DFT results

CuLi2AsS4 (space group I-42m, no. 121) by LDA => K0 52 GPa
Al2CuNiCo (space group P3m1, no. 156) by EAM (force field) => K0 104 GPa
AlInScN3 (space group P3m1, no. 156) by PBEsol => K0 213 GPa
ordered LaZnAs0.25P0.75 (space group Imm2, no. 44) by PBEsol => K0 88 GPa